First-principles data

We ran ωB97X-D3(BJ) on gaseous Mo(CO)5(NMe3)⁻ (doublet, in loosely held pieces, anion of: pentacarbonyl(trimethylamine)molybdenum) and found that its shortest Mo–C distance is 1.938 angstrom and its internuclear separation R(Mo–N) is 4.539 angstrom.